Calculated properties

Task: estimate the r2SCAN+rVV10 result for sulfur atom bound to the bare iridium(111) surface (θ = 0.98 nm⁻²).
Answer: shortest bond from adsorbate S to surface Ir 2.29 Å